Cl/Si(001)-(2×1), reaction C (second layer) + Si (top layer) → C (top layer) + Si (second layer) (direct exchange between the top two layers; the two bonded atoms swap places directly, with no adatom or vacancy to help), lateral cell area of 2.36 nm²; HSE06-D3(BJ)//r2SCAN+rVV10 (remark: not checked against measurements); reaction energy 1.31 eV
amorphous-phase InGaZnO4, O atom (bonded to 1 Ga and 2 Zn at 1.82 to 1.98 Å), no defects, quench #1; LAK on r2SCAN geometries (remark: such values missed their lab check; a learned potential made the glass); quadrupole coupling C_Q of ¹⁷O 4.46 MHz
decomposition of surface-bound CH3NC(CH)O to surface-bound CH3NC(C)O and hydrogen adatom on Ru(10-11); RPBE//rev-vdW-DF2; activation barrier from the adsorbed reactant 0.62 eV
adsorbate-free rutile-type TiO2(110), etch step CH3F(g) → CH3 (on 1 O) + F (on 1 Ti) (CH3F breaking its C-F bond), A = 1.15 nm² per surface cell; r2SCAN+rVV10 (remark: sensitive to the slab's thickness); zero-point correction to the activation barrier (from the adsorbed state) -0.04 eV; zero-point correction to the transition-state energy (relative to the separated reactants) 0.01 eV; zero-point correction to the adsorption energy before reaction 0.05 eV; zero-point correction to the reaction energy (from the separated reactants to the product) 0.04 eV
non-crystalline In–Ga–Zn oxide with [In]:[Ga]:[Zn] = 1:2:1, O atom (bonded to 1 In, 2 Ga and 1 Zn at 1.85 to 2.44 Å), no defects, quench #2; HSE06 on r2SCAN geometries (remark: such values missed their lab check; a learned potential made the glass); quadrupole coupling C_Q of ¹⁷O -3.48 MHz
SiGe (F-43m) with Tl on 6.25% of the Si sites (1.5×10²¹ cm⁻³), ordered alloy, periodic array of neutral dopants, at the undoped r2SCAN lattice, no spin-orbit coupling; r2SCAN (remark: the same calculation in HSE06 missed its lab check); calculated change in the band gap on doping (between the host-like band edges) -0.215 eV
tetragonal (P42/nmc) Hf0.5Zr0.5O2 with Pb on 3.12% of the cation sites and compensating vacancies on 1.56% of the O sites, stress-free, one quasi-random Zr16Hf15PbO63 cell; LDA (remark: not checked against measurements; the cell is held, and may deform if free); mean optical permittivity 5.48
dissociation of SiH3OC(CH3)(CHC(CH3)(O))* into acac* and SiH3* on Si-terminated RhSi(011) (MnP structure, b < a < c setting), acac: acetylacetonate; rev-vdW-DF2 (remark: this method missed its lab check; DFT didn't follow the whole path); energy of the transition state relative to the gas-phase reactant -1.11 eV
hydroxylated (101) face of α-cristobalite (SiO2) bearing 4.9 Q³ silanols per nm², etch step (*O)3ZrF + HF(g) → (*O)2ZrF2···*OH (HF adding across the Zr-O back bond; Zr in place of the reacting Si atom), 1.63 nm² slab model; r2SCAN+rVV10 (remark: this method missed its lab check on barriers; a lower adsorbed state, with the proton already passed, may exist; a lower path may exist); activation barrier (from the adsorbed state) 0.38 eV
HNMe2 adsorbed on bare TiN(111), ending in Ti, molecular adsorption, coverage 1.08 nm⁻²; vdW-DF2 (remark: the same calculation in r2SCAN+rVV10 missed its lab check; at best metastable, as a reacted form is lower in r2SCAN+rVV10); adsorption energy (negative if bound) -0.99 eV
the reaction CH3CH* → CH3C* + H* on Si-terminated TiSi(210) (axes b < c < a); RPBE//rev-vdW-DF2; activation barrier from the adsorbed reactant 0.98 eV
outward migration of hydrogen at Rh(100), hydrogen at 1.7 atoms/nm², resurfacing from the most favorable site at most 2.15 Å deep to the most favorable surface site; r2SCAN+rVV10 on rescaled rev-vdW-DF2 geometries; overall barrier (without zero-point energy) 0.28 eV
antipolar Pbca phase of Hf0.5Zr0.5O2 with Ga substituted on 6.25% of the cation sites and 1.56% of the O sites vacant for charge compensation, εxx = εyy = 0% referred to the polar phase's (001) plane, this phase's own lowest-energy orientation, one SQS realization, Hf15Zr15Ga2O63; r2SCAN+rVV10; mean Bader charge of Ga 2.00 e; mean Bader charge of Hf 2.73 e; mean Bader charge of Zr 2.68 e; mean Bader charge of O -1.35 e
dissociative electron attachment to gas-phase HSO2 yielding S(O)H⁻ + O; CCSD(T)//ωB97X-D3(BJ) (remark: not checked against measurements); thermochemical threshold energy at 0 K 2.48 eV
monoclinic HfO2 [P2_1/c], O-site Se, O sublattice position coordinated by 4 Hf atoms, mean separation 2.20 Å, total spin magnetization 1 μB (charge state +5), 0 μB (charge state +4); HISS (remark: it has rearranged away from the named sites; one charge is never the lowest (negative U); an unsure charge correction); mass-weighted displacement ΔQ between the charge states (+5/+4) 2.77 amu^½ Å; largest displacement of an atom between the charge states (+5/+4) 0.12 Å
the reaction CF3C(O)O* → CF2C(O)O* + F* on Cu(111); harmonic transition-state theory on RPBE//rev-vdW-DF2; log10 of the forward rate constant in s⁻¹ (200 °C) -4.0; log10 of the forward rate constant in s⁻¹ (300 °C) -1.0; log10 of the forward rate constant in s⁻¹ (400 °C) 1.1; log10 of the backward rate constant in s⁻¹ (300 °C, per site at unit coverages) 10.2
Br-atom loss on electron ionization of gaseous TaOBr (products: TaO⁺ + Br + 2 e⁻); B2GP-PLYP-D3(BJ)//ωB97X-D3(BJ) (remark: not checked against measurements; a ground state's spin is unsure); thermochemical threshold energy at 0 K 11.61 eV
elementary step Nb(N(CH3)2)_ad → Nb_ad + N(CH3)2_ad on silicon-terminated NbSi2(10-12); RPBE//rev-vdW-DF2; activation barrier from the adsorbed reactant 1.29 eV
β-Si3N4(0001) with 6.0 NH2/nm² and 6.0 NH/nm², gain peak (mostly the twist of NH2 bonded to Mo and Si) in the infrared difference spectrum (after less before, reacting groups only, field normal to the surface, 20 cm-1 line width) of the step Mo(CO)6 → Mo(CO)5* + CO, A_cell = 1.5 nm²; r2SCAN+rVV10 (remark: not checked against measurements; the product may have lower forms); infrared intensity gained (per cell, as that of one line of the same height) 30 km/mol
surface reaction CO* → C* + O* over the Al-terminated (110) plane of Al3Ti; harmonic transition-state theory on r2SCAN+rVV10//rev-vdW-DF2 (remark: the same calculation in rev-vdW-DF2 missed its lab check on barriers); log10 of the forward rate constant in s⁻¹ (200 °C) 4.5; log10 of the forward rate constant in s⁻¹ (300 °C) 5.7; log10 of the forward rate constant in s⁻¹ (400 °C) 6.6; log10 of the backward rate constant in s⁻¹ (300 °C, per site at unit coverages) -4.9; log10 of the reaction probability per collision from the gas (300 °C) -0.1
gas-phase reaction ZnEt2(py) → ZnEt2 + pyridine, py: pyridine; ωB97M(2)//PBE0-D3(BJ) (remark: not checked against measurements); bond dissociation enthalpy at 298 K 43.6 kJ/mol
reactant complex of the gas-phase reaction Zr(N(CH3)2)4 + cyclo[OSiH2OSiH2] → Zr(OSiH2OSiH2N(CH3)2)(N(CH3)2)3, singlet; second reactant: a molecular model of a siloxane ring of two Si; surface modeled: silica; PW6B95-D3(BJ)//ωB97X-D3(BJ) (remark: not checked against measurements); enthalpy at 298 K relative to the separated reactants -83.2 kJ/mol
cyclo[CH2CH2CH2CHCH] adsorbed on Si-terminated C49-TiSi2(021) (axes a < c < b); optB88-vdW//rev-vdW-DF2 (remark: the same calculation in rev-vdW-DF2 missed its lab check on binding energies); harmonic free energy of adsorption at 10 Pa (200 °C) 0.13 eV; harmonic free energy of adsorption at 10 Pa (300 °C) 0.41 eV; harmonic free energy of adsorption at 10 Pa (400 °C) 0.69 eV
bare Mo(110), reaction Ti(NMe2)4 → Ti(NMe2)3* + NMe2* (dissociative adsorption), 1.12 nm² cell; RPBE//r2SCAN+rVV10 (remark: r2SCAN+rVV10 missed its lab check on barriers); activation barrier (from the adsorbed state) 0.46 eV; transition-state energy (relative to the separated reactants) 0.50 eV; reverse barrier 0.13 eV; overall barrier (largest rise from any state to a later one) 0.50 eV